Simulation summary

Compound & Space group & Theory & Result \\
\hline
Ti$_4$NiAg & P4/mmm & MACE-MPA-0 (machine-learned potential) & VRH shear modulus G 52.21 GPa; VRH-averaged elastic modulus E 138.7 GPa; elastic stiffness constant C$_{11}$ 211.1 GPa; elastic stiffness constant C$_{12}$ 77.47 GPa; elastic stiffness constant C$_{13}$ 113.8 GPa; elastic stiffness constant C$_{33}$ 179.7 GPa \\
Mg$_3$CuAl$_3$Ge$_2$ & P$\bar{6}$2m & PET-OMat-S (machine-learned potential) & VRH shear modulus G 33.78 GPa; VRH-averaged elastic modulus E 87.17 GPa; elastic stiffness constant C$_{11}$ 120.7 GPa; elastic stiffness constant C$_{12}$ 57.45 GPa; elastic stiffness constant C$_{13}$ 37.88 GPa; elastic stiffness constant C$_{33}$ 117.8 GPa \\
Sc4Pt2AuAg & R-3m & MACE-MPA-0 (machine-learned potential) & VRH shear modulus G 35.47 GPa; VRH-averaged elastic modulus E 95.22 GPa; elastic stiffness constant C$_{11}$ 153.5 GPa; elastic stiffness constant C$_{12}$ 79.00 GPa; elastic stiffness constant C$_{13}$ 72.47 GPa; elastic stiffness constant C$_{33}$ 149.8 GPa \\
Na3Sn2F6Cl & R-3c & DFT (PBEsol) & VRH shear modulus G 7.84 GPa; VRH-averaged elastic modulus E 20.85 GPa; elastic stiffness constant C$_{11}$ 36.16 GPa; elastic stiffness constant C$_{12}$ 22.82 GPa \\
Co$_4$NiAg$_3$ & Cmmm & PET-OMat-S (machine-learned potential) & VRH shear modulus G 41.52 GPa; VRH-averaged elastic modulus E 113.2 GPa; frequency of the highest optical mode at Γ in the computed cell 242.3 cm-1; Poisson's ratio (Hill) 0.364; v$_L$ (polycrystal) 4.525 km/s; transverse sound velocity v$_t$ of the polycrystalline aggregate 2.093 km/s \\
Rb$_3$TiCl$_6$ & R$\bar{3}$ & PET-OMat-S (machine-learned potential) & VRH shear modulus G 4.37 GPa; VRH-averaged elastic modulus E 11.89 GPa; elastic stiffness constant C$_{11}$ 24.53 GPa; elastic stiffness constant C$_{12}$ 13.48 GPa; elastic stiffness constant C$_{13}$ 8.39 GPa; elastic stiffness constant C$_{33}$ 20.25 GPa \\
Hf$_6$VZn$_5$ & Cmmm & SevenNet-0 (machine-learned potential) & VRH shear modulus G 13.68 GPa; VRH-averaged elastic modulus E 39.57 GPa; Poisson's ratio (Hill) 0.446; v$_L$ (polycrystal) 3.545 km/s; transverse sound velocity v$_t$ of the polycrystalline aggregate 1.106 km/s; Debye characteristic temperature from elastic data 143.3 K \\
NbCo$_2$Ni$_2$Ag & Imm2 & PET-OMat-S (machine-learned potential) & VRH shear modulus G 85.36 GPa; VRH-averaged elastic modulus E 221.0 GPa; frequency of the highest optical mode at Γ in the computed cell 370.4 cm-1; alloy formation enthalpy from the F$\bar{4}$3m parent compounds NbCo$_4$Ag and NbNi$_4$Ag 18.52 meV/atom; Poisson's ratio (Hill) 0.294; v$_L$ (polycrystal) 5.573 km/s \\
CaPdO$_3$ & Cmcm & DFT (PBEsol) & VRH shear modulus G 75.97 GPa; VRH-averaged elastic modulus E 196.2 GPa; Poisson's ratio (Hill) 0.291; v$_L$ (polycrystal) 6.667 km/s; transverse sound velocity v$_t$ of the polycrystalline aggregate 3.620 km/s; Debye characteristic temperature from elastic data 538.4 K \\
InGa3Al4N2P6 & Cm & MACE-MPA-0 (machine-learned potential) & VRH shear modulus G 33.91 GPa; VRH-averaged elastic modulus E 89.53 GPa; frequency of the highest optical mode at Γ in the computed cell 523.0 cm-1; alloy formation enthalpy from the P3m1 parent compounds In$_2$Al$_2$NP$_3$ and Ga$_2$Al$_2$NP$_3$ 24.56 meV/atom; Poisson's ratio (Hill) 0.320; empirical-model Hv 5.121 GPa \\
CsRbMnI$_6$ & F$\bar{4}$3m & DFT (PBEsol) & VRH shear modulus G 3.28 GPa; VRH-averaged elastic modulus E 9.05 GPa; frequency of the highest optical mode at Γ in the computed cell 209.3 cm-1; maximum local spin moment 3.233 μB; alloy formation enthalpy from the Fm$\bar{3}$m parent compounds Rb$_2$MnI$_6$ and Cs$_2$MnI$_6$ 0.486 meV/atom; Poisson's ratio (Hill) 0.382 \\
Au4Ag5In & C2/m & SevenNet-l3i5 (machine-learned potential) & VRH shear modulus G 13.87 GPa; VRH-averaged elastic modulus E 39.83 GPa; Poisson's ratio (Hill) 0.436; v$_L$ (polycrystal) 3.066 km/s; transverse sound velocity v$_t$ of the polycrystalline aggregate 1.032 km/s; Debye characteristic temperature from elastic data 132.4 K \\